{"formula": "Sc4Sb2AsTe", "sg": "Cmmm", "xc": "HSE06", "remark": "without LO-TO splitting", "top zone-centre optical mode [cm^-1]": 261}
{"formula": "AgInS2", "sg": "P-4m2", "xc": "r2SCAN", "softest optical mode frequency at q = 0 (negative if unstable) [cm^-1]": 39.51}
{"formula": "MgHg4SSeTe3", "sg": "#8", "xc": "PET-MAD-S 1.6+D3(BJ) (machine-learned potential)", "remark": "without LO-TO splitting", "top zone-centre optical mode [cm^-1]": 314}
{"formula": "B2 RuAl", "sg": "Pm-3m", "case": "-2.4% uniaxial strain along [001]", "xc": "r2SCAN", "crystal density [g/cm³]": 8.093, "mean distance to the closest neighbouring atom [Å]": 2.575, "shortest Ru–X distance (X in the first shell) [Å]": 2.575, "maximum first-shell bond length around ruthenium [Å]": 2.575, "avg. transverse strain εT [%]": 0.770, "measured": "unstrained RuAl (CsCl type (B2), Pm-3m): density = 7.87 g/cm³ (theoretical density)"}